DFT results

According to PBE, CrNbO4 in Cmmm has a ρ of 5.255 g/cm^3, an average nearest-neighbor distance of 1.993 Å, a length of lattice vector a of 6.514 Å, a length of lattice vector b of 6.630 Å, a c lattice constant of 3.057 Å and a Nb-site bond length averaged over the 6 nearest neighbours of 2.001 Å.
At the GLLB-SC level, a sheet of Bi3SbTe6 (+0.5% in-plane biaxial strain) shows a calculated direct gap Eg,dir of 1.798 eV.